DFT results

Formula  Case  Theory  Remark  Shortest bond from adsorbate O to surface Ti [Å]  Largest change in O-O bond length on adsorption [Å]
O3 on the TiN(111) surface with a full monolayer of O substituting for the next N layer  molecular adsorption, coverage 1.08 nm⁻²  r²SCAN+rVV10  an idealized termination; at best metastable, as a reacted form is lower in r2SCAN+rVV10; a bond of the surface opens  1.88  0.193